{"compound": "a-GaZnO (Ga:Zn = 5:1)", "system": "O atom (bonded to 2 Ga and 1 Zn; 3.26 Å from the defect) at interstitial H (charge +1; as a hydroxyl; nearest metals Ga at 2.4 Å, Ga at 2.4 Å, Ga at 2.8 Å, Ga at 3.0 Å and Ga at 3.1 Å)", "method": "LAK on r2SCAN geometries", "remark": "such values missed their lab check; a learned potential made the glass", "quadrupole coupling C_Q of ¹⁷O [MHz]": 3.99}
{"compound": "a-GaZnO (Ga:Zn = 2:1)", "system": "O atom (bonded to 2 Ga and 2 Zn at 1.88 to 2.13 Å) (the higher in coupling of 2 such), defect-free, melt-quenched sample 3", "method": "HSE06 on r2SCAN geometries", "remark": "such values missed their lab check; a learned potential made the glass", "quadrupole coupling C_Q of ¹⁷O [MHz]": 3.02}
{"compound": "a-InGaO (In:Ga = 3:1)", "system": "O atom (bonded to 3 In and 1 Ga; 3.10 Å from the defect) at interstitial H (charge +1; as a hydroxyl; nearest metals In at 2.4 Å, In at 2.6 Å, In at 2.6 Å, In at 2.8 Å and In at 2.9 Å)", "method": "HSE06 on r2SCAN geometries", "remark": "such values missed their lab check; a learned potential made the glass", "quadrupole coupling C_Q of ¹⁷O [MHz]": 1.69}
{"compound": "a-InZnO (In:Zn = 1:3)", "system": "O atom (bonded to 2 In and 2 Zn; 3.19 Å from the defect) at an O vacancy (charge 0; the missing O was bonded to 1 In and 3 Zn; nearest metals Zn at 1.6 Å, Zn at 1.8 Å, Zn at 1.8 Å, In at 2.6 Å and Zn at 3.1 Å)", "method": "LAK on r2SCAN geometries", "remark": "such values missed their lab check; a learned potential made the glass", "quadrupole coupling C_Q of ¹⁷O [MHz]": -1.87}
{"compound": "a-GaZnO (Ga:Zn = 1:5)", "system": "O atom (bonded to 2 Ga and 1 Zn; 2.95 Å from the defect) at an O vacancy with one H 2.1 Å away (charge -1; as H on metal; the missing O was bonded to 1 Ga and 2 Zn; the metals nearest to the vacant site are Ga at 1.4 Å, Zn at 1.7 Å, Zn at 1.7 Å, Zn at 2.9 Å and Ga at 3.2 Å)", "method": "LAK on r2SCAN geometries", "remark": "such values missed their lab check; a learned potential made the glass; metals trap two of the electrons, and in HSE06 such forms are almost never as stable as charge +1; the sign means little, as η is near 1", "quadrupole coupling C_Q of ¹⁷O [MHz]": 3.57}
{"compound": "a-InZnO (In:Zn = 1:5)", "system": "O atom (bonded to 1 In and 3 Zn; 2.87 Å from the defect) at an O vacancy (charge +2; the missing O was bonded to 2 In and 2 Zn; nearest metals Zn at 2.0 Å, In at 2.4 Å, Zn at 2.6 Å, In at 2.9 Å and Zn at 3.3 Å)", "method": "r²SCAN", "remark": "such values missed their lab check; a learned potential made the glass", "quadrupole coupling C_Q of ¹⁷O [MHz]": -3.08, "field-gradient asymmetry η": 0.28}
{"compound": "a-InGaZnO (In:Ga:Zn = 10:1:1)", "system": "O atom (bonded to 3 In and 1 Ga at 1.91 to 2.30 Å), defect-free, melt-quenched sample 6", "method": "r²SCAN", "remark": "such values missed their lab check; a learned potential made the glass", "quadrupole coupling C_Q of ¹⁷O [MHz]": 3.35, "field-gradient asymmetry η": 0.83}
{"compound": "amorphous In-Ga-Zn oxide (In:Ga:Zn = 3:1:1)", "system": "O atom (bonded to 3 In and 1 Ga at 1.89 to 2.40 Å), defect-free, quenched sample 6", "method": "r²SCAN", "remark": "such values missed their lab check; a learned potential made the glass", "quadrupole coupling C_Q of ¹⁷O [MHz]": -3.15, "field-gradient asymmetry η": 0.76}
{"compound": "a-GaZnO (Ga:Zn = 1:1)", "system": "O atom (bonded to 2 Ga and 1 Zn at 1.80 to 2.05 Å), defect-free, melt-quenched sample 6", "method": "r²SCAN", "remark": "such values missed their lab check; a learned potential made the glass", "quadrupole coupling C_Q of ¹⁷O [MHz]": 4.96, "field-gradient asymmetry η": 0.67}
{"compound": "a-InZnO (In:Zn = 1:2)", "system": "O atom (neighbours Zn at 1.83 Å (which has 3 O), Zn at 2.07 Å (4 O), Zn at 2.08 Å (4 O), Zn at 2.09 Å (4 O); 2.38 Å from the defect) at an O vacancy (charge +2; the missing O was bonded to 1 In and 3 Zn; nearest metals Zn at 2.1 Å, Zn at 2.3 Å, In at 2.6 Å, Zn at 2.9 Å and Zn at 2.9 Å)", "method": "HSE06 on r2SCAN geometries", "remark": "such values missed their lab check; a learned potential made the glass", "quadrupole coupling C_Q of ¹⁷O [MHz]": 4.25, "field-gradient asymmetry η": 0.29}
{"compound": "a-InGaZnO (In:Ga:Zn = 5:1:6)", "system": "O atom (bonded to 2 In, 1 Ga and 1 Zn; 3.50 Å from the defect) at two interstitial H from a split H2 (charge 0; as one H on metal and a hydroxyl; the metals nearest to either H are Zn at 1.7 Å, Zn at 1.8 Å, In at 2.7 Å, Zn at 2.7 Å and Zn at 2.7 Å)", "method": "r²SCAN", "remark": "such values missed their lab check; a learned potential made the glass; the sign means little, as η is near 1", "quadrupole coupling C_Q of ¹⁷O [MHz]": 1.75, "field-gradient asymmetry η": 0.94}
{"compound": "a-InGaZnO (In:Ga:Zn = 3:1:2)", "system": "O atom (bonded to 2 In, 1 Ga and 1 Zn; 3.04 Å from the defect) at an O vacancy holding two H (charge 0; as two H on metals; the missing O was bonded to 4 In; nearest metals In at 2.1 Å, In at 2.2 Å, In at 2.5 Å, In at 2.5 Å and Ga at 3.6 Å)", "method": "HSE06 on r2SCAN geometries", "remark": "such values missed their lab check; a learned potential made the glass", "quadrupole coupling C_Q of ¹⁷O [MHz]": 4.16}